DFT results

Q: What does SG4 give for In5P3As2 [C2] (remark: doubtful: the gap is so narrow that the bands may be inverted)?
A: The hole effective mass mh* harmonically averaged over directions is 0.058 mₑ.

Q: What does HSE give for MnCo4Al2In [Pmmm, #47]?
A: The net magnetic moment μ is 1.21 μB/atom.

Q: What does r²SCAN give for B4N2PBi [Cm, #8]?
A: The mean atomic volume is 13.4 Å³ per atom.

Q: What does rVV10 give for Sn5SSe9 [P3m1, #156]?
A: The mean atomic volume is 26.7 Å³ per atom.

Q: What does PET-OMat-S (machine-learned potential) give for PtPdSi [Amm2, #38] (+3% strain along [100], no Poisson relaxation)?
A: The strain energy is 8.096 meV per atom and the uniaxial stress (tension positive) is 5.791 GPa.

Q: What does BEEF-vdW give for titanium monoselenide (TiSe) [P63/mmc, #194] (same cell size and shape as TiPo)?
A: The average DOS within approximately ±0.2 eV of the Fermi level is 1.313 states/eV per atom and the avg. Fermi velocity vF is 1.655 10⁵ m/s.

Task: estimate the DFT-LDA result for PbSrSc4O8 [P-31m].
Answer: electron band mass 1.72 mₑ

Task: estimate the r²SCAN result for wurtz-stannite copper zinc silicon sulfide (uniaxial [010] strain of +4.5%).
Answer: hole effective mass mh* harmonically averaged over directions 0.941 mₑ, strain energy 10.65 meV per atom and uniaxial stress (tension positive) 4.348 GPa

Q: What does r²SCAN give for Ag3Cu2NiIn2 [R3m, #160] (5 GPa)?
A: The mean atomic volume is 15.4 Å³ per atom.

Q: What does HSE give for SrMoS4 [I41/amd]?
A: The theoretical lowest direct bandgap is 1.883 eV and the hole effective mass mh* harmonically averaged over directions is 1.905 mₑ.

Q: What does r²SCAN0 give for SnGe2C3Si2 [P1]?
A: The theoretical lowest direct bandgap is 1.370 eV.

Q: What does r²SCAN+rVV10 give for ReNb2WSe8 [P-6m2]?
A: The mean atomic volume is 21.4 Å³ per atom.

Task: estimate the OFR2 result for Sc2Ti2Ni7Pd5 [I-42m, #121] ((001) in-plane biaxial strain of +3%).
Answer: average DOS within approximately ±0.4 eV of the Fermi level 0.780 states/eV per atom

Q: What does r²SCAN give for Ca2ZnO3 [P-3m1]?
A: The E_form is -2.59 eV atom⁻¹.

Task: estimate the HSE result for Ti2Cr6C4AsP3 [Cm, #8].
Answer: theoretical bandgap energy 0.00 eV

Q: What does GGA-PBEsol give for CsRbNaAs [P63mc, #186] (4 GPa) (remark: doubtful: two programs disagree under PBEsol)?
A: The hole effective mass mh* harmonically averaged over directions is 3.229 mₑ.

Task: estimate the HSE06+D3 result for InGaS2 [P3m1, #156].
Answer: theoretical lowest direct bandgap 2.074 eV, C11 84.04 GPa, C12 16.09 GPa, C13 -11.51 GPa, C33 2.44 GPa and C44 5.74 GPa

Task: estimate the PBEsol+D3 result for CsBe4As3 [P4/mmm, #123] (+3% strain along [001], no Poisson relaxation).
Answer: theoretical bandgap energy 0.33 eV

Task: estimate the LAK result for Mo4TiSe8Te2 [P3m1].
Answer: average DOS within approximately ±0.4 eV of the Fermi level 0.454 states/eV per atom

Q: What does SevenNet-0 (machine-learned potential) give for Ga4Al3P3Sb4 [R3m]?
A: The C44 is 12.21 GPa, the Hill-averaged Poisson ratio is 0.342, the Vickers hardness (empirical model) is 2.540 GPa, the polycrystalline longitudinal elastic wave velocity vl is 4.018 km s⁻¹, the isotropic aggregate VS is 1.972 km s⁻¹ and the Debye temperature ΘD from the average sound velocity is 223.2 K.

Q: What does SevenNet-l3i5 (machine-learned potential) give for Re5Si [Cmmm, #65] (remark: doubtful: the cell is unstable against strain in DFT)?
A: The Hill shear modulus is 38.84 GPa, the isotropic Young's modulus in the Voigt–Reuss–Hill (VRH) scheme is 112.0 GPa, the Hill-averaged Poisson ratio is 0.441, the polycrystalline longitudinal elastic wave velocity vl is 4.523 km s⁻¹, the isotropic aggregate VS is 1.467 km s⁻¹ and the Debye temperature ΘD from the average sound velocity is 202.9 K.

Q: What does GGA-PBEsol give for NbWMoSe6 [P3m1, #156]?
A: The average DOS within approximately ±0.2 eV of the Fermi level is 0.310 states/eV per atom.

Q: What does GGA-PBEsol give for YIr2In [P63/mmc, #194] (+4.5% strain along [1-100], no Poisson relaxation) (remark: doubtful: the average over energy may be far from the value at the Fermi level itself, and can even change the other way)?
A: The average DOS within approximately ±0.2 eV of the Fermi level is 1.110 states/eV per atom.

Q: What does HSE give for Ba2Sr2SnGeS8 [Pm]?
A: The avg. NN distance at the Sn site (4 neighbors) is 2.364 Å.